Calculated properties

At the rev-vdW-DF2 level, Ru(CH2CCH2) on Ru(0001) shows a shortest Ru_ads–Ru_surf distance of 2.35 Å, a minimum adsorbate–surface C–Ru distance of 2.18 Å, a largest C-H bond length inside the adsorbate of 1.15 Å, an intramolecular Ru–C bond length of the adsorbed species of 2.03 Å and a longest carbon-carbon bond length in the adsorbate of 1.46 Å.